Computed values

Na2ScPaSe4 (P2/m) / DFT (r2SCAN) / net spin moment 0.00 μB per atom
K2NaGaSb2 (Ibam) / r2SCAN + spin-orbit coupling / spin-orbit-induced spin splitting in the valence band 0.00 meV / valence-band spin-splitting strength αv 0.00 eV Å / energy separation of the spin-split conduction bands 0.00 meV / coefficient α of the linear-in-k spin splitting in the conduction band 0.00 eV Å
phase A (Mg7Si2O8(OH)6) / r2SCAN shifted to the HSE06 gap / refractive index at 589 nm (E ⊥ c) 1.62 / RI at 589 nm (along c) 1.63; vs observed: refractive index = 1.649 (phase A, at 589 nm, greatest principal value), refractive index = 1.64 (phase A, at 589 nm, middle principal value)
TaCoRh2 (P4/mmm) / DFT (r2SCAN) / real relative permittivity (n² − k²) at 633 nm 19 / absorptive part ε2 of the complex permittivity for 633 nm light 40
rhombohedral BaMgPdGa (R3m) / DFT (r2SCAN) / Im ε_inter at ħω = 0.5 eV 53 / Im ε_inter at ħω = 0.75 eV 38 / Im ε_inter at ħω = 1 eV 26 / Im ε_inter at ħω = 1.25 eV 14 / Im ε_inter at ħω = 1.5 eV 12 / Im ε_inter at ħω = 2 eV 7.4
cubic Sc6In2C (Fm-3m) / DFT (r2SCAN) / main component Vzz of the EFG tensor at Sc -5.54 ×10²¹ V/m² / asymmetry parameter η of the Sc EFG tensor 0.00 / Sc quadrupolar coupling constant CQ (absolute value) 29.5 MHz / highest Sc NQR frequency 6.31 MHz / main component Vzz of the EFG tensor at In 0.00 ×10²¹ V/m² / main component Vzz of the EFG tensor at C 0.00 ×10²¹ V/m²
rhombohedral TbAu3Al7 (R-3c) / DFT (r2SCAN) / formation energy from the elements -0.57 eV atom⁻¹
orthorhombic BaGd2ZnO5 (Pnma) / DFT (r2SCAN) / modulus of rigidity (G) 61.5 GPa / Young's modulus 160 GPa / Poisson's ratio 0.30 / calculated density 7.71 g/cm3 / inverse volume compressibility 133 GPa / universal anisotropy index A^U 0.70